DFT results

When hexagonal ZrNiP (P-6m2, no. 187) is calculated with r2SCAN+rVV10, the volume is 14.6 Å³ per atom. We ran r2SCAN+rVV10 on trigonal CuMnOSe (P-3m1, no. 164) and found that its volume is 15.5 Å³ per atom. We ran r2SCAN+rVV10 on triclinic GeS4 (P1, no. 1) and found that its volume is 26.9 Å³ per atom. When hexagonal Fe2MoO6 (P63/mmc, no. 194) is calculated with r2SCAN+U, the volume is 13.8 Å³ per atom. When trigonal Sn2Si (P-3m1, no. 164) is calculated with r2SCAN, the volume is 29.9 Å³ per atom. When orthorhombic MgRu2Te5 (Pmn21, no. 31) is calculated with r2SCAN+rVV10, the volume is 24.6 Å³ per atom. We ran r2SCAN+rVV10 on trigonal ScGaSb2 (P3m1, no. 156) and found that its volume is 26.8 Å³ per atom. We ran r2SCAN+rVV10 on hexagonal InGeSb (P63mc, no. 186) and found that its volume is 25.8 Å³ per atom. When monoclinic SrInO2(NO2) (P21/c, no. 14) is calculated with r2SCAN, the volume is 13.9 Å³ per atom. When orthorhombic VCr3Ni3 (Amm2, no. 38) is calculated with r2SCAN, the volume is 11.8 Å³ per atom. We ran r2SCAN+rVV10 on monoclinic Bi2ZnZrO6 (P21/c, no. 14) and found that its volume is 13.6 Å³ per atom. When CaB2TeO6 (P1) is calculated with r2SCAN, the volume is 12.3 Å³ per atom. We ran r2SCAN on tetragonal Ca7LaCo8N8 (I-4m2, no. 119) and found that its volume is 15.1 Å³ per atom. When orthorhombic Fe5GeSi4 (P212121, no. 19) is calculated with r2SCAN, the volume is 11.3 Å³ per atom. When tetragonal SrMn3O4 (P4/mmm, no. 123) is calculated with r2SCAN+U, the volume is 14.7 Å³ per atom. When triclinic Ir5Bi (P-1, no. 2) is calculated with r2SCAN, the volume is 17.6 Å³ per atom.